DFT results

Crystal	Case	Functional	Remark	Result
initially bare Ru(10-10), after adsorbing 17.4 O per nm²	reaction H2O(g) → O(surface) + H2(g), 0.92 nm² cell	rev-vdW-DF2//r2SCAN+rVV10	r2SCAN+rVV10 missed its lab check; a rebuilt layer, which a real surface needn't reach; r2SCAN+rVV10's magnetism here may be an artefact	mean reaction energy (from zero up to this coverage) 0.34 eV
HF/AlN(101̄0) (2.2 molecules nm⁻² adsorbed on the clean surface)	reaction HF(g) → HF(surface, split or whole), 0.93 nm² cell	HSE06//r2SCAN+rVV10	not checked against measurements	mean reaction energy (from zero up to this coverage) -3.70 eV; mean reaction energy (from 1.1 per nm² up to this coverage) -3.93 eV
aluminum (111) surface, bare before adsorption, with 7.3 × 10¹⁴ O atoms/cm² adsorbed	reaction H2O(g) → O(surface) + H2(g), 0.83 nm² cell	RPBE//r2SCAN+rVV10	r2SCAN+rVV10 missed its lab check	mean reaction energy (from zero up to this coverage) -1.75 eV
rearranged bare β-Ga₂O₃(010) after hydrogen adsorption to a coverage of 2.9 nm⁻²	reaction 1/2 H2(g) → H(surface), 1.37 nm² cell	RPBE//r2SCAN+rVV10	not checked against measurements; a rebuilt layer, which a real surface needn't reach	mean reaction energy (from zero up to this coverage) -0.43 eV
rearranged fluorinated m-HfO₂(1̄11) with surface F, after 0.8 O/nm² are each replaced by 2 F	reaction O(surface) + 2 HF(g) → 2 F(surface) + H2O(g), 1.31 nm² cell	rev-vdW-DF2//r2SCAN+rVV10	not checked against measurements; a rebuilt layer, which a real surface needn't reach	mean reaction energy (from zero up to this coverage) -1.12 eV
fluorinated α-Al2O3(0001), with 15.3 bridging F per nm², after adsorbing 1.5 HF per nm²	reaction HF(g) → HF(surface, split or whole), 1.37 nm² cell	RPBE//r2SCAN+rVV10	not checked against measurements; a rebuilt layer, which a real surface needn't reach	mean reaction energy (from zero up to this coverage) -0.37 eV; mean reaction energy (from 0.7 per nm² up to this coverage) -0.79 eV
bare TiN(100) following fluorine adsorption, 1.4 × 10¹⁴ cm⁻² F added	reaction HF(g) → F(surface) + 1/2 H2(g), 0.71 nm² cell	rev-vdW-DF2//r2SCAN+rVV10	not checked against measurements	mean reaction energy (from zero up to this coverage) -1.62 eV
copper (100) surface, bare before adsorption, with 7.9 × 10¹⁴ H atoms/cm² adsorbed	reaction 1/2 H2(g) → H(surface), 1.01 nm² cell	r2SCAN+rVV10	this method missed its lab check; a rebuilt layer, which a real surface needn't reach	mean reaction energy (from zero up to this coverage) -0.26 eV; mean reaction energy (from 3.9 per nm² up to this coverage) -0.26 eV
initially bare anatase TiO2(101), after replacing 1.7 O per nm² by S	reaction O(surface) + 1/2 S2(g) → S(surface) + 1/2 O2(g), 1.16 nm² cell	r2SCAN+rVV10	not checked against measurements	mean reaction energy (from zero up to this coverage) 1.87 eV
silicon (111), monolayer hydrogen-terminated (one H per top Si atom), after 0.9 H per nm² are replaced by chlorine	reaction H(surface) + 1/2 Cl2(g) → Cl(surface) + 1/2 H2(g), 1.15 nm² cell	r2SCAN+rVV10	this method missed its lab check on metals	mean reaction energy (from zero up to this coverage) -1.84 eV
Si₀.₅Ge₀.₅(100)-(2×1) surface with one H on each dimer atom, after I has replaced 0.8 H per nm²	reaction H(surface) + 1/2 I2(g) → I(surface) + 1/2 H2(g), 1.23 nm² cell	HSE06//r2SCAN+rVV10	r2SCAN+rVV10 missed its lab check on metals; one random arrangement of the alloy	mean reaction energy (from zero up to this coverage) -0.87 eV
initially bare Mo(100), after adsorbing 1.3 F per nm²	reaction F(g) → F(surface), 0.79 nm² cell	rev-vdW-DF2//r2SCAN+rVV10	r2SCAN+rVV10 missed its lab check; a rebuilt layer, which a real surface needn't reach; r2SCAN+rVV10's magnetism here may be an artefact	mean reaction energy (from zero up to this coverage) -5.51 eV